DFT results

compound	space group	method	lowest ω_opt(Γ) (< 0 if imaginary) [cm-1]
Ru3Ag2Co7	P3m1	PET-OMat-S (machine-learned potential)	27.68
tetragonal InAg2Sb	P4/mmm	PET-OMAD-S (machine-learned potential)	-66.90